r2SCAN run on Al3Sc (space group Pm-3m), interstitial B next to a vacancy of Sc finished: relaxation volume in a 216-site supercell = -0.2 Å3, distance from the point-defect atom to the closest aluminum atom = 2.09 Å, distance from the B defect atom to the center of the vacant site = 1.66 Å, Bader charge on the B point-defect atom = -3.17 e
RPBE run on fcc Ni, Pd_Ni–Vac_Ni pair, lowest-energy structure on the migration pathway (remark: a rival form or path lies close; this method missed its lab check) finished: relaxation volume = 1.1 Å3
r2SCAN run on w-AlN, Be_Al–Ge_Al pair, charge-state-specific ground-state geometry (remark: not checked against measurements) finished: V_rel (q = 0) = -3.9 Å3, rate of change of formation energy with (001) in-plane biaxial tensile strain at charge 0 = 84 meV/%, strain sensitivity of the defect formation energy under [100] uniaxial tensile stress, signed minimum over orientations (q = 0) = 28 meV/%, strain derivative of the defect formation energy for uniaxial stress along [100] (tensile strain positive), charge state 0, maximum over defect orientations = 33 meV/%
DD-r2SCAN run on CuAu-I ordered In0.5Ga0.5As, C_As–C_As pair, ordered alloy, lowest-energy configuration for each charge state (remark: the pair may not be bound; not checked against measurements) finished: relaxation volume in charge state -2 with the Fermi level at the valence band maximum = -56.6 Å3, relaxation volume in charge state -2 with the Fermi level at the conduction band minimum = -88.5 Å3, strain derivative of the defect formation energy, dE_f/dε, for biaxial tension in the (001) plane, q = -2, E_F at the VBM = 317 meV/%, min. dE_f/dε over orientations (uniaxial stress ∥ [100], tetragonal cell, tensile ε > 0, q = -2, E_F = E_VBM) = 144 meV/%, formation energy change per unit tensile strain under uniaxial stress along [100] (tetragonal axes), highest value over orientations, q = -2, E_F at the valence band maximum = 168 meV/%
r2SCAN run on diamond cubic Si (space group Fd-3m, No. 227), S_Si–Cl_i pair, charge-state-specific ground-state geometry finished: relaxation volume in charge state +1 with the Fermi level at the valence band maximum = 18.4 Å3, relaxation volume in charge state +1 with the Fermi level at the conduction band minimum = 15.6 Å3, lowest (most negative or least positive) strain derivative of the formation energy among defect orientations, (001) biaxial tension, charge state +1, Fermi level at the valence band maximum = -141 meV/%, upper bound over defect orientations of the formation energy change per unit tensile biaxial strain in the (001) plane, charge +1, Fermi level at VBM = -141 meV/%, minimum ∂E_form/∂ε over orientations, uniaxial tension along [110] with lateral relaxation, charge state +1, Fermi level at E_v = -179 meV/%, maximum strain derivative of the defect formation energy over orientations, uniaxial tension along [110], charge state +1, Fermi level at the VBM = 47 meV/%
r2SCAN run on OsAl (space group Pm-3m), Al migration by the vacancy mechanism, self-diffusion finished: ΔV_rel (ground state) = -0.8 Å3, defect relaxation volume in the saddle-point configuration = 1.1 Å3
r2SCAN run on CaF2 (space group Fm-3m), interstitial Ag, in the lowest form on its migration path (remark: depends on the cell's size; not checked against measurements) finished: relaxation volume in charge state +1 with the Fermi level at the valence band maximum = 16.9 Å3, relaxation volume in charge state +1 with the Fermi level at the conduction band minimum = 27.7 Å3
r2SCAN run on alpha-Al2O3 (space group R-3c), C on O's site next to Hf on Al's site, in its lowest form at each charge (remark: not checked against measurements) finished: relaxation volume in charge state -1 with the Fermi level at the valence band maximum = 17.2 Å3, relaxation volume in charge state -1 with the Fermi level at the conduction band minimum = 9.3 Å3, strain derivative of the defect formation energy, dE_f/dε, for biaxial tension in the (001) plane, q = -1, E_F at the VBM = -559 meV/%, minimum ∂E_form/∂ε over orientations, uniaxial tension along [100] with lateral relaxation, charge state -1, Fermi level at E_v = -200 meV/%, maximum strain derivative of the defect formation energy over orientations, uniaxial tension along [100], charge state -1, Fermi level at the VBM = -193 meV/%
r2SCAN run on 4H-CSi (space group P6_3mc, No. 186), N_C–S_C pair, charge-state-specific ground-state geometry (remark: not checked against measurements) finished: V_rel (q = 0) = 9.8 Å3, rate of change of formation energy with (001) in-plane biaxial tensile strain at charge 0 = -311 meV/%, strain sensitivity of the defect formation energy under [100] uniaxial tensile stress, signed minimum over orientations (q = 0) = -149 meV/%, strain derivative of the defect formation energy for uniaxial stress along [100] (tensile strain positive), charge state 0, maximum over defect orientations = -77 meV/%
HSE06 run on ordered Hf0.5Zr0.5O2 (space group Pc, No. 7), Y_Hf–Y_Zr pair, ordered alloy, lowest-energy configuration for each charge state (remark: the pair may not be bound; not checked against measurements) finished: relaxation volume in charge state -2 with the Fermi level at the valence band maximum = 14.5 Å3, relaxation volume in charge state -2 with the Fermi level at the conduction band minimum = 11.0 Å3, strain derivative of the defect formation energy, dE_f/dε, for biaxial tension in the (001) plane, q = -2, E_F at the VBM = -246 meV/%, rate of change of formation energy with axial tensile strain, stress applied along [100] only, charge -2, electron chemical potential at the valence band maximum = -22 meV/%
r2SCAN run on wurtzite GaN, Cd_Ga–Zn_Ga pair, charge-state-specific ground-state geometry (remark: not checked against measurements) finished: relaxation volume in charge state -1 with the Fermi level at the valence band maximum = 9.6 Å3, relaxation volume in charge state -1 with the Fermi level at the conduction band minimum = 3.9 Å3, strain derivative of the defect formation energy, dE_f/dε, for biaxial tension in the (001) plane, q = -1, E_F at the VBM = -116 meV/%, minimum ∂E_form/∂ε over orientations, uniaxial tension along [100] with lateral relaxation, charge state -1, Fermi level at E_v = -67 meV/%, maximum strain derivative of the defect formation energy over orientations, uniaxial tension along [100], charge state -1, Fermi level at the VBM = 4 meV/%
r2SCAN run on baddeleyite-type HfO2, Mg_Hf–Sn_Hf pair, charge-state-specific ground-state geometry (remark: the pair may not be bound; not checked against measurements) finished: relaxation volume in charge state -4 with the Fermi level at the valence band maximum = 20.5 Å3, relaxation volume in charge state -4 with the Fermi level at the conduction band minimum = 17.0 Å3, strain derivative of the defect formation energy, dE_f/dε, for biaxial tension in the (001) plane, q = -4, E_F at the VBM = -328 meV/%, rate of change of formation energy with axial tensile strain, stress applied along [100] only, charge -4, electron chemical potential at the valence band maximum = -272 meV/%
HSE06 run on monoclinic ZrO2 (space group P21/c), Mg on Zr's site next to Ti on Zr's site, in its lowest form at each charge (remark: not checked against measurements) finished: V_rel (q = 0) = -5.6 Å3, rate of change of formation energy with (001) in-plane biaxial tensile strain at charge 0 = 118 meV/%, formation energy change per unit tensile strain under [100] uniaxial stress, defect charge 0 = -4 meV/%
r2SCAN run on MoSi2 (space group I4/mmm), interstitial B next to a vacancy of Mo, in a hole beside the vacant site finished: relaxation volume in a 225-site supercell = 4.6 Å3, distance from the point-defect atom to the closest silicon atom = 1.96 Å, distance from the B defect atom to the center of the vacant site = 2.62 Å, Bader charge on the B point-defect atom = -2.43 e
r2SCAN run on quartz-type GeO2, Al_Ge–Al_Ge pair, charge-state-specific ground-state geometry (remark: the pair may not be bound; not checked against measurements) finished: relaxation volume in charge state -2 with the Fermi level at the valence band maximum = 3.7 Å3, relaxation volume in charge state -2 with the Fermi level at the conduction band minimum = -9.7 Å3, strain derivative of the defect formation energy, dE_f/dε, for biaxial tension in the (001) plane, q = -2, E_F at the VBM = -40 meV/%, minimum ∂E_form/∂ε over orientations, uniaxial tension along [100] with lateral relaxation, charge state -2, Fermi level at E_v = -18 meV/%, maximum strain derivative of the defect formation energy over orientations, uniaxial tension along [100], charge state -2, Fermi level at the VBM = -10 meV/%
DD-r2SCAN run on quartz (O2Si) (space group P3_221, No. 154), C_Si–Zr_Si pair, charge-state-specific ground-state geometry (remark: not checked against measurements) finished: V_rel (q = 0) = -4.2 Å3, rate of change of formation energy with (001) in-plane biaxial tensile strain at charge 0 = 9 meV/%, strain sensitivity of the defect formation energy under [100] uniaxial tensile stress, signed minimum over orientations (q = 0) = -46 meV/%, strain derivative of the defect formation energy for uniaxial stress along [100] (tensile strain positive), charge state 0, maximum over defect orientations = 88 meV/%
HSE06 run on 3C-GaP, Sb_i, lowest-energy structure on the migration pathway (remark: a rival form or path lies close; not checked against measurements) finished: relaxation volume in charge state -1 with the Fermi level at the valence band maximum = 36.8 Å3, relaxation volume in charge state -1 with the Fermi level at the conduction band minimum = 40.1 Å3
r2SCAN run on diamond-cubic Ge (space group Fd-3m, No. 227), B_Ge–Sb_Ge pair, charge-state-specific ground-state geometry finished: V_rel (q = 0) = -10.6 Å3, rate of change of formation energy with (001) in-plane biaxial tensile strain at charge 0 = 62 meV/%, strain sensitivity of the defect formation energy under [110] uniaxial tensile stress, signed minimum over orientations (q = 0) = 26 meV/%, strain derivative of the defect formation energy for uniaxial stress along [110] (tensile strain positive), charge state 0, maximum over defect orientations = 34 meV/%
r2SCAN run on zincite (OZn), Br_i, lowest-energy structure on the migration pathway (remark: a rival form or path lies close; not checked against measurements) finished: relaxation volume in charge state -1 with the Fermi level at the valence band maximum = 23.5 Å3, relaxation volume in charge state -1 with the Fermi level at the conduction band minimum = 21.8 Å3
r2SCAN run on cubic AsB (space group F-43m, No. 216), Au_i, lowest-energy structure on the migration pathway (remark: not checked against measurements) finished: relaxation volume in charge state +1 with the Fermi level at the valence band maximum = 27.7 Å3, relaxation volume in charge state +1 with the Fermi level at the conduction band minimum = 26.5 Å3
r2SCAN run on zircon-type O4SiZr, C_i, lowest-energy structure on the migration pathway (remark: a rival form or path lies close; not checked against measurements) finished: relaxation volume in charge state -2 with the Fermi level at the valence band maximum = 11.4 Å3, relaxation volume in charge state -2 with the Fermi level at the conduction band minimum = 2.6 Å3
HSEsol run on rhombohedral perovskite AlLaO3, Ca_La–F_O pair, charge-state-specific ground-state geometry (remark: rough, as the host's stress is far from linear; depends on the cell's size; not checked against measurements) finished: relaxation volume in charge state +1 with the Fermi level at the valence band maximum = -1.2 Å3, relaxation volume in charge state +1 with the Fermi level at the conduction band minimum = -2.9 Å3
r2SCAN run on ruthenium oxide RuO2 (space group P4_2/mnm, No. 136), bound Ar–vacancy pair, with the vacancy on the O site,, Ar coordinated by 3 Ru and 9 O (remark: run without spin, though r2SCAN would give the crystal moments; rough, from a coarse k-mesh) finished: relaxation volume = 12.0 Å3
r2SCAN run on BN (space group F-43m, No. 216), Be_B–C_B pair, charge-state-specific ground-state geometry (remark: not checked against measurements) finished: V_rel (q = 0) = 1.1 Å3, (dE_f/dε_∥)_min over orientations, (001) biaxial strain, tension positive, q = 0 = -56 meV/%, max. slope of formation energy vs. (001) biaxial tensile strain across orientational variants of the defect, charge 0 = -38 meV/%, strain sensitivity of the defect formation energy under [110] uniaxial tensile stress, signed minimum over orientations (q = 0) = -33 meV/%, strain derivative of the defect formation energy for uniaxial stress along [110] (tensile strain positive), charge state 0, maximum over defect orientations = -18 meV/%
r2SCAN run on ruthenium silicide Ru2Si (space group Pnma, No. 62), C_i–Vac_Ru pair, vacancy on the 4c Ru site whose nearest neighbor is Si at 2.44 Å, in another hole beside the vacant site finished: relaxation volume in a 192-site supercell = 1.6 Å3, distance from the point-defect atom to the closest ruthenium atom = 1.99 Å, distance from the C defect atom to the center of the vacant site = 3.76 Å, Bader charge on the C point-defect atom = -1.14 e
r2SCAN run on B1 MgO, Ga_Mg–Li_Mg pair, charge-state-specific ground-state geometry (remark: the pair may not be bound; not checked against measurements) finished: relaxation volume in charge state -2 with the Fermi level at the valence band maximum = 15.9 Å3, relaxation volume in charge state -2 with the Fermi level at the conduction band minimum = -3.7 Å3, lowest (most negative or least positive) strain derivative of the formation energy among defect orientations, (001) biaxial tension, charge state -2, Fermi level at the valence band maximum = -230 meV/%, upper bound over defect orientations of the formation energy change per unit tensile biaxial strain in the (001) plane, charge -2, Fermi level at VBM = -228 meV/%, minimum ∂E_form/∂ε over orientations, uniaxial tension along [110] with lateral relaxation, charge state -2, Fermi level at E_v = -116 meV/%, maximum strain derivative of the defect formation energy over orientations, uniaxial tension along [110], charge state -2, Fermi level at the VBM = -100 meV/%
r2SCAN run on cuprite (Cu2O), Zn_Cu–Vac_O pair, charge-state-specific ground-state geometry (remark: not checked against measurements) finished: V_rel (q = 0) = -15.5 Å3
r2SCAN run on zinc-blende GaSb (space group F-43m), vacancy of Ga next to interstitial H, in its lowest form at each charge (remark: not checked against measurements) finished: relaxation volume in charge state -1 with the Fermi level at the valence band maximum = -12.2 Å3, relaxation volume in charge state -1 with the Fermi level at the conduction band minimum = -34.8 Å3, lowest (most negative or least positive) strain derivative of the formation energy among defect orientations, (001) biaxial tension, charge state -1, Fermi level at the valence band maximum = 21 meV/%, upper bound over defect orientations of the formation energy change per unit tensile biaxial strain in the (001) plane, charge -1, Fermi level at VBM = 59 meV/%, minimum ∂E_form/∂ε over orientations, uniaxial tension along [110] with lateral relaxation, charge state -1, Fermi level at E_v = -5 meV/%, maximum strain derivative of the defect formation energy over orientations, uniaxial tension along [110], charge state -1, Fermi level at the VBM = 48 meV/%
r2SCAN run on β-Ga2O3 (space group C2/m, No. 12), Mg_Ga–Si_Ga pair, charge-state-specific ground-state geometry (remark: not checked against measurements) finished: V_rel (q = 0) = -1.9 Å3, rate of change of formation energy with (001) in-plane biaxial tensile strain at charge 0 = 12 meV/%, formation energy change per unit tensile strain under [100] uniaxial stress, defect charge 0 = -9 meV/%
r2SCAN run on bixbyite In2O3 (space group Ia-3), C on O's site next to Mo on In's site, in its lowest form at each charge (remark: not checked against measurements) finished: relaxation volume in charge state +3 with the Fermi level at the valence band maximum = 4.8 Å3, relaxation volume in charge state +3 with the Fermi level at the conduction band minimum = 21.0 Å3, lowest (most negative or least positive) strain derivative of the formation energy among defect orientations, (001) biaxial tension, charge state +3, Fermi level at the valence band maximum = -111 meV/%, upper bound over defect orientations of the formation energy change per unit tensile biaxial strain in the (001) plane, charge +3, Fermi level at VBM = 30 meV/%, minimum ∂E_form/∂ε over orientations, uniaxial tension along [110] with lateral relaxation, charge state +3, Fermi level at E_v = -62 meV/%, maximum strain derivative of the defect formation energy over orientations, uniaxial tension along [110], charge state +3, Fermi level at the VBM = 19 meV/%
r2SCAN run on zinc-blende InP, vanadium on the In site, charge-state-specific ground-state geometry finished: V_rel (q = 0) = -10.7 Å3, rate of change of formation energy with (001) in-plane biaxial tensile strain at charge 0 = 41 meV/%, formation energy change per unit tensile strain under [110] uniaxial stress, defect charge 0 = 21 meV/%
r2SCAN run on Mo3Si (space group Pm-3n), Ar trapped at a vacancy of Mo, Ar next to 10 Mo and 4 Si (remark: rough, from a coarse k-mesh) finished: relaxation volume = 6.6 Å3